Simulation summary

1. C2H3P (Cmc21): PET-OMat-S+D3(BJ) (machine-learned potential) (remark: doubtful: it relaxed to a cell whose proportions differ from the given one's by over 8%) wavenumber of the lowest-lying optical phonon at the Brillouin zone centre (negative if imaginary) 65.21 1/cm